| Crystal | Theory | Remark | Nearest Al neighbor distance at the minimum-energy binding site [Å] | Δz from the clean surface's topmost atom, at the most stable binding site [Å] | abs(μ_spin) on the adatom (Hirshfeld, lowest site) [μB] |
|---|---|---|---|---|---|
| a single Pd adatom on Al(100) | r2SCAN+rVV10 | the adatom is partly embedded, or the surface buckles under it | 2.37 | -0.06 | 0.00 |